transition-state theory with Eckart tunneling on PW6B95-D3(BJ)//ωB97X-D3(BJ) run on gas-phase reaction Ru(EtCp)2 + SiH(NH2)3 → RuH(EtCp) + Si(NH2)3(cyclo[C(CH2CH3)CHCHCHCH]), second reactant: a molecular model of a hydride on nitride; surface modeled: silicon nitride (remark: not checked against measurements; in ωB97M-V at 300 °C it's limited by the products' separation, so only an upper bound; another of the model's groups binds in the highest saddle, which may lie too low) finished: log10 rate constant (cm3 molecule-1 s-1, 100 °C, high-P limit) = -58.3, log10 rate constant (cm3 molecule-1 s-1, 200 °C, high-P limit) = -47.5, log10 rate constant (cm3 molecule-1 s-1, 300 °C, high-P limit) = -40.4, log10 rate constant (cm3 molecule-1 s-1, 400 °C, high-P limit) = -35.4
ωB97M-V//ωB97X-D3(BJ) run on gaseous LaHCl2, name: dichlorohydridolanthanum finished: La 5d character of the excess-electron orbital in the relaxed anion = 44 %, La 6s character of the excess-electron orbital in the relaxed anion = 39 %, portion of the geometry-optimised anion's extra-electron orbital falling outside the shells occupied in the free atoms = 16 %, root-mean-square radius of the excess electron's orbital at the optimized anion geometry = 2.4 angstrom
transition-state theory on optB88-vdW//r²SCAN+rVV10 (no better than guessing on published processes) run on adsorbate-free W(110) against non-crystalline Si3N4 with 4.3 NH2 and 4.3 NH per square nanometre, initial uptake of MoOF4 after the inhibitor acetic acid (100 Pa; a full layer wherever it stays), precursor pressure of 10 Pa (remark: r2SCAN+rVV10 missed its lab check on sticking probabilities; first steps on ideal surfaces, not a film's selectivity; one patch of a glass that a learned potential made; the slab has a lower form; this approach missed its lab check on selectivity; uptake on Si3N4 is rough; uptake on W(110) is rough) finished: log10[uptake rate on W(110) / uptake rate on Si3N4] at 400 °C = -9.8
rev-vdW-DF2 run on SiH4 adsorbed on Mo(111) (remark: this method missed its lab check on binding energies; some starts fell apart, so it may be short-lived) finished: ΔG of adsorption at 200 °C and a pressure of 10 Pa, harmonic adsorbate model = -0.35 eV, ΔG of adsorption at 300 °C and a pressure of 10 Pa, harmonic adsorbate model = -0.13 eV, ΔG of adsorption at 400 °C and a pressure of 10 Pa, harmonic adsorbate model = 0.08 eV
vdW-DF2 run on NbCl5 adsorbed on Ru(0001), with a quarter layer of O in hcp hollows (2×2), coverage 0.99 per nm², intact (remark: not checked against measurements) finished: E_ads (negative for stable adsorption) = -1.92 eV
r²SCAN + dilute-defect thermodynamics run on cubic osmium monosilicide (OsSi) (space group Pm-3m), point defect Vac_Os (remark: this method missed its lab check on diffusion in compounds; uses lower magnetic states in which it wasn't relaxed) finished: apparent activation energy of defect formation at 300 °C in the perfectly stoichiometric compound = 0.89 eV, apparent defect formation energy at 300 °C, 0.2 at.% excess Os = 1.78 eV, apparent defect formation energy at 300 °C, 0.2 at.% excess Si = 0.00 eV
HSE06 on r²SCAN geometries run on In-Ga-Zn oxide (amorphous, 10:1:1 metal atomic ratio), O atom (bonded to 3 In and 1 Ga; 2.79 Å from the defect) at an O vacancy holding one H (charge -1; as H on metal; the missing O was bonded to 2 In and 1 Ga; nearest metals Ga at 2.0 Å, In at 2.7 Å, In at 3.0 Å, In at 3.1 Å and In at 3.4 Å) (remark: such values missed their lab check; a learned potential made the glass; it may ionize in a larger cell; metals trap two of the electrons, and in HSE06 such forms are almost never as stable as charge +1; includes a lasting rearrangement of the glass) finished: oxygen-17 quadrupolar coupling C_Q = -2.02 MHz
r²SCAN+rVV10 with HSE06 band edges run on aluminum antimonide (AlSb), point defect Ni_Al (remark: such peaks were too low in GaN; this method missed its lab check on levels) finished: PL peak position for radiative electron capture by the 0 charge state = 1.00 eV
HSE06 on r²SCAN geometries run on amorphous InGaZnO4, Ga atom (bonded to 4 O at 1.84 to 1.87 Å) (the highest in coupling of 3 such), defect-free, quenched sample 8 (remark: such values missed their lab check; a learned potential made the glass) finished: nuclear quadrupole coupling constant C_Q of ⁷¹Ga = 11.5 MHz
harmonic transition-state theory on rev-vdW-DF2 run on cleavage of bromine from surface-bound TaBr5, with TaBr4 and Br both staying adsorbed, on TaSi2(10-12) terminated by silicon (remark: this method missed its lab check on barriers) finished: log10 of the forward rate constant in s⁻¹ at 200 °C = 10.5, log10 of the forward rate constant in s⁻¹ at 300 °C = 10.9, log10 of the forward rate constant in s⁻¹ at 400 °C = 11.1, base-10 logarithm of the per-site reverse rate constant in s⁻¹ at 300 °C and unit coverages = 2.9, log10 of the reaction probability per incident gas molecule at 300 °C = 0.0
ωB97M-V//PBE0-D3(BJ) run on gas-phase reaction Zn(OMe)2 + H2O → Zn(OH)(OMe) + MeOH (remark: not checked against measurements; the saddle lies below the separated products; the reactants first form a complex; the barrier from the reactants' complex may be much higher) finished: HTS − ΣH(separated reactants) at 298 K, one step = -23.7 kJ/mol, GTS − ΣG(separated reactants) at 298 K and 1 bar, one step = 21 kJ/mol, GTS − ΣG(separated reactants) at 500 K and 1 bar, one step = 51 kJ/mol, GTS − ΣG(separated reactants) at 700 K and 1 bar, one step = 82 kJ/mol
r²SCAN + Boltzmann transport with a constant mean free path run on Ti2GaN (space group P63/mmc), r2SCAN structure (remark: not checked against measurements) finished: orbital MR (B ⊥ I, Bλ = 100 T nm, three-axis average) = 1.5 %, orbital MR (B ⊥ I, Bλ = 1000 T nm, three-axis average) = 38 %, orbital contribution to the longitudinal magnetoresistance at Bλ = 100 T nm, averaged over x, y and z = 0.51 %, orbital contribution to the longitudinal magnetoresistance at Bλ = 1000 T nm, averaged over x, y and z = 10 %